DFT results

| crystal | space group | case | functional | mean atomic volume [Å3/atom] |
|---|---|---|---|---|
| trigonal Al3 As4 In3 N2 | P3m1 | - | MACE-MPA-0 (machine-learned potential) | 21 |
| orthorhombic Cu6 Sb1 Sn1 | Pmm2 | +3% uniaxial strain along [001] | PET-OMAD-S (machine-learned potential) | 14 |